formula & system & method & remark & IIR per cell (E ⊥ surface) [km/mol] \\
\hline
(101) surface of α-cristobalite SiO₂ with 4.9 Q³ silanols/nm² & band of the symmetric N-H stretch of NH2 bonded to Hf (one mode per cell) at the reacting site after the step O-HfCl3* + NH3 → O-HfCl2(NH2)* + HCl (earlier: HfCl4 binds at O-H and loses Cl as HCl), supercell cross-section 1.6 nm² & PBEsol & not checked against measurements; the product may have lower forms & 1.8 \\
otherwise H-terminated Si(001)-2×1 & band of the Ge-Cl stretch of Cl bonded to Ge (one mode per cell) at the reacting site after the step SiH3Cl(g) → SiH3* + Cl* (at neighbouring atoms of two dimers in one row (bare Ge and bare Ge)), supercell cross-section 2.4 nm² & r2SCAN+rVV10 & not checked against measurements; this method's intensities are noisy on Si and Ge, and weak ones by twofold or more; the product may have lower forms & 13 \\
β-Si3N4(0001) with 6.0 NH2 and 6.0 NH per nm² & band of the N-H stretch of hydrogen-bonded NH2 bonded to Si (one mode per cell) at the reacting site after the step N-H* + Hf(NEtMe)4 → N-Hf(NEtMe)3* + HNEtMe, 1.5 nm² cell & r2SCAN+rVV10 & not checked against measurements; the product may have lower forms & 75 \\